First-principles data

PBEsol predicts that the band of the bend of OH bonded to Hf and Si (mixed with the torsion of OH bonded to Si; the lower in wavenumber of 2 such; one mode per cell) at the reacting site before the step O-H* + (O)2HfCl2* → (O)3HfCl* + HCl (earlier: HfCl4 binds at O-H and loses Cl as HCl, then the grafted group loses Cl as HCl to another O-H) on amorphous SiO2 surface carrying 4.1 × 10¹⁴ OH/cm² (slab model with a cell area of 1.5 nm²) (remark: such values missed their lab check in r2SCAN+rVV10; one small patch, and a learned potential made the glass; less sure, as it couples to atoms that were held) has a harmonic vibrational frequency of 536 1/cm.
r2SCAN+rVV10 gives a gain peak (mostly the rock of CH3 bonded to N) in the infrared difference spectrum (after less before, reacting groups only, field normal to the surface, 20 cm-1 line width) of the step Hf(NEtMe)4 → Hf(NEtMe)3* + NEtMe* on clean Si(100)-p(2×2) with buckled dimers (slab model with a cell area of 1.2 nm²) (remark: the product may have lower forms) a harmonic vibrational frequency of 1233 1/cm.